First-principles data

Task: estimate the MS1 result for triclinic Lu3 S4 Sc3 Se4 (P-1) (remark: doubtful: it includes the strain energy of another functional's geometry).
Answer: formation energy -1.95 eV/atom

Task: estimate the PET-OMat-S (machine-learned potential) result for Ti2V10Cr3Mo (Pmmm).
Answer: formation energy 0.02 eV/atom

Q: What does PET-MAD-S 1.6 (machine-learned potential) give for tetragonal yttrium scandium sulfide (Y₄ScS₄) (I4/m)?
A: The formation energy is -2.03 eV/atom.

Q: What does PET-OMAD-S (machine-learned potential) give for rhombohedral Pd3 S1 Se1 Tl2 (R3m)?
A: The formation energy is -0.37 eV/atom.

Q: What does r2SCAN give for orthorhombic ordered Sn₀.₁₂₅Si₀.₃₇₅Ge₀.₅C (Fmm2)?
A: The formation energy is 0.15 eV/atom.

Q: What does HSE06 give for orthorhombic C1 Cs1 N1 Se1 (Pnma)?
A: The formation energy is -0.40 eV/atom.

Q: What does PBEsol give for Ba2Y2SbAs (Cmcm)?
A: The formation energy is -0.89 eV/atom.

Task: estimate the r2SCAN+D3(BJ) result for monoclinic Bi6 S5 Se1 Te3 (Cm).
Answer: formation energy -0.34 eV/atom

Task: estimate the PET-MAD-S 1.6+D3(BJ) (machine-learned potential) result for monoclinic ordered GaTe₀.₅Se₀.₂₅S₀.₂₅ (Pm).
Answer: formation energy -0.57 eV/atom

Task: estimate the SOGGA11 result for monoclinic Ru-Ni compound Ru₅Ni₃ (C2/m) (remark: doubtful: it includes the strain energy of another functional's geometry).
Answer: formation energy 0.17 eV/atom

Q: What does HSE06 give for monoclinic lutetium tungsten nitride (LuWN₃) (C2/c)?
A: The formation energy is -1.04 eV/atom.

Q: What does PBEsol give for monoclinic Al2 La1 Nd1 O2 Se4 (Cm)?
A: The formation energy is -2.05 eV/atom.